Computed values

compound  system  functional  remark  first VDE of the corresponding monoanion [eV]
gaseous RhMe3  name: trimethylrhodium  ωB97M-V//ωB97X-D3(BJ)  not checked against measurements; spin-contaminated  1.83